DFT results

CuPt-ordered GaAlAs2 (R3m) (-3% uniaxial strain along [0001]) was studied in GFN1-xTB (tight binding), where its lowest optical phonon frequency at Γ (imaginary shown as negative) equals 39.28 cm-1.

Within GGA-PBE, Ag₃As (P6₃/mmc) is found to have a formation energy from the elements of 0.12 eV/atom.

BeCd₃O₄ (I4̄2m) was studied in WC, where its average electron effective mass equals 0.11 m0.

Within RPBE, ordered Cd₀.₅Zn₀.₅S₀.₅Se₀.₅ (R3m) (cell parameters taken from HgZnSSe) is found to have a bulk elastic modulus of 49 GPa.

h-TiAl₂ (uniaxially strained by +2.4% along [100]) was studied in GGA-PBE, where its lowest optical phonon frequency at Γ (imaginary shown as negative) equals 198.4 cm-1.

Hf₂N (P4₂/mnm) (biaxially strained by -1.2% in the (110) plane) was studied in GGA-PBEsol, where its unit-cell parameter a equals 5.276 angstrom, its unit-cell parameter c equals 3.182 angstrom, its mass per unit volume equals 13.91 g/cc, its average nearest-neighbor distance equals 2.197 angstrom, its smallest first-neighbour distance of nitrogen equals 2.184 angstrom and its maximum first-shell N–neighbour separation r_max equals 2.221 angstrom.

ordered Ga₀.₅Al₀.₅Bi (R3m) was studied in GGA-PBEsol, where its average volume per atom equals 31.9 Å^3/atom.

Within GFN1-xTB (tight binding), ordered Mg₀.₅Cd₀.₅Ga₂O₄ (F4̄3m) is found to have a Voigt–Reuss–Hill shear modulus of 31.13 GPa, a Hill-averaged Young's modulus of 83.93 GPa, a C11 of 114.8 GPa, a C12 of 80.85 GPa, a C44 of 46.66 GPa and a Poisson's ratio from the Hill-averaged bulk and shear moduli of 0.348.

Within LDA, SrFe₂PbO₆ (P4/mmm) (pressurized to 8 GPa) (remark: doubtful) is found to have a density of states N(E) averaged over approximately EF ± 0.2 eV of 0.377 states/eV per atom.

Within GGA-PBE, a sheet of HfSTe (+2.4% biaxial strain in its plane) is found to have a conduction band minimum below the vacuum level of 4.57 eV.

BaPbZr₂O₆ (P4/mmm) (pressurized to 5 GPa) was studied in GGA-PBEsol, where its unit-cell parameter a equals 4.129 angstrom, its unit-cell parameter c equals 8.252 angstrom, its mass per unit volume equals 7.353 g/cc, its average nearest-neighbor distance equals 2.230 angstrom and its ⟨dNN⟩ (Zr site, 6-fold coordination) equals 2.064 angstrom.

CoNiGeSi (P21) (+1.2% uniaxial strain along [010]) was studied in GGA-PBE, where its average volume per atom equals 12.0 Å^3/atom.